Compound & System & Functional & Length of the new Mo-Si bond in the product [Å] \\
\hline
Si(100)-(2×1) with two H per dimer, one on each dimer atom & reaction Si-H* + MoCp2H2 → Si-MoH2(C5H5)* + CpH (MoCp2H2 = bis(cyclopentadienyl)dihydridomolybdenum), 1.18 nm² cell & r2SCAN+rVV10 & 2.35 \\